Calculated properties

Compound; Symmetry; System; Functional; Remark; Result
Sn4Rh; I41/acd; -; DFT-PBEsol; doubtful; mean density of states in a window of roughly ±0.4 eV centred on EF 0.386 states/eV per atom
GaRh2Mn; Fm-3m; Ni_Mn, doped with 25% nickel; DFT-HSE06; -; "mean density of states in a window of roughly ±0.4 eV centred on EF 0.205 states/eV per atom; spin polarisation in the vicinity of the Fermi level 10.06 %; net spin magnetic moment per cell 16.25 μB; largest local magnetic moment (spin contribution) 4.180 μB"
Au2Mo; Cmcm; -; DFT-PBEsol; -; mean density of states in a window of roughly ±0.4 eV centred on EF 0.825 states/eV per atom
UPdSn; P63/mmc; neutral Pd vacancy, 36-atom cell; DFT-r2SCAN; -; "mean density of states in a window of roughly ±0.4 eV centred on EF 0.808 states/eV per atom; spin polarisation in the vicinity of the Fermi level 50.73 %; net spin magnetic moment per cell 37.01 μB; largest local magnetic moment (spin contribution) 2.534 μB"
Ni5CuSe8; F-43m; Sn_Ni (4-fold site), doped with 5% tin; DFT-PBEsol; -; mean density of states in a window of roughly ±0.4 eV centred on EF 0.639 states/eV per atom
Mn6Co5Pt; Immm; neutral Mn vacancy (next to 7 Co, 6 Mn and 1 Pt), 24-atom cell; DFT-r2SCAN; -; "mean density of states in a window of roughly ±0.4 eV centred on EF 0.710 states/eV per atom; spin polarisation in the vicinity of the Fermi level 10.37 %; net spin magnetic moment per cell 54.57 μB; largest local magnetic moment (spin contribution) 3.491 μB"
Ni4CoSi10; C2/m; Co_Si^{0} (site 1 of 5), supercell of 45 atoms; DFT-r2SCAN; -; mean density of states in a window of roughly ±0.4 eV centred on EF 0.254 states/eV per atom
CuO; P42/mmc; Si_O, sublattice concentration 1/16; r2SCAN+rVV10; -; mean density of states in a window of roughly ±0.4 eV centred on EF 0.506 states/eV per atom